First-principles data

Formula, System, Theory, Remark, Nearest-neighbour distance from the molecule's Cl to surface Ti [Å], Nearest-neighbour distance from the molecule's Hf to surface N [Å], Nearest-neighbor distance from the molecule's Hf to inhibitor O [Å], "z(Hf, precursor) − z(top heavy atom, undisturbed layer) [Å]", Bader charge of the adsorbate [e]
bare TiN(100), "HfCl4 adsorbed on a full inhibitor layer of trimethoxy(propyl)silane (bound by Si(nPr)(OMe)3 → SiC5H13O2* + CH3O*; 1.7 per nm²), less one molecule per cell,, 1.78 nm² cell", r2SCAN+rVV10, its electronic state is in doubt, 2.54, 2.20, 2.04, -2.0, -0.45